First-principles data

A neutral Fe vacancy (4-fold site) in Fe5Al3B2 (P4/mbm) (40-atom cell, from the pure elements) was studied in MS-PBEl (remark: doubtful: it includes the strain energy of another functional's geometry), where its formation energy equals 1.64 eV. Within PBEsol, neutral V$_{\mathrm{O}}$ (next to 3 Si) in ordered Ge$_{0.5}$Si$_{0.5}$O$_2$ (Pmmm) (48-atom cell, from the pure elements) is found to have a formation energy of 6.45 eV. Within SevenNet-0 (machine-learned potential), neutral H$_{\mathrm{i}}$ in U$_2$IrC$_2$ (I4/mmm) (25-atom cell, from the pure elements) is found to have a formation energy of -0.33 eV. Within BLYP, a neutral Sb vacancy in LaIrSb (P31m) (27-atom cell, from the pure elements) (remark: doubtful: it includes the strain energy of another functional's geometry) is found to have a formation energy of 0.57 eV. Within LDA, a neutral Ga-on-Se antisite in a sheet of GaSe (36-atom cell, Ga-rich) (remark: doubtful: it includes the strain energy of another functional's geometry) is found to have a formation energy of 1.90 eV. A neutral Mg-on-Ag antisite (site 3 of 3) in MgAg3 (C2/m) (32-atom cell, Ag-rich) was studied in vdW-DF-C09 (remark: doubtful: it includes the strain energy of another functional's geometry), where its formation energy equals 0.52 eV. Within HSE06, neutral F$_{\mathrm{i}}$ in potassium manganese chloride (P2$_1$/m) (30-atom cell, from the pure elements) (remark: not the ground state; doubtful: it includes the strain energy of another functional's geometry) is found to have a formation energy of -1.90 eV. Within r2SCAN, neutral V$_{\mathrm{Al}}$ (site 6 of 6) in Al$_6$PAs$_3$Sb$_2$ (P3m1) (48-atom cell, from the pure elements) (remark: doubtful) is found to have a formation energy of 2.44 eV. Within r2SCAN, neutral B$_{\mathrm{i}}$ in Sc$_2$HfIr$_2$ (P$\bar{3}$m1) (45-atom cell, from the pure elements) is found to have a formation energy of 1.13 eV. Within PET-OMat-S+D3(BJ) (machine-learned potential), neutral V$_{\mathrm{Te}}$ (site 1 of 6) in ordered BeHg$_{0.5}$Zn$_{1.5}$Te$_3$ (Cm) (36-atom cell, from the pure elements) is found to have a formation energy of 3.28 eV. Within r2SCAN, neutral Ti$_{\mathrm{Te}}$ (next to 3 Hf) in a sheet of Hf$_2$TiTe$_6$ (27-atom cell, from the pure elements) is found to have a formation energy of 4.04 eV. Within PBEsol+D3, neutral V$_{\mathrm{Zn}}$ (site 6 of 7) in ordered Hg$_{0.125}$Zn$_{0.875}$S$_{0.75}$Se$_{0.25}$ (P3m1) (48-atom cell, from the pure elements) (remark: doubtful: it includes the strain energy of another functional's geometry) is found to have a formation energy of 3.73 eV.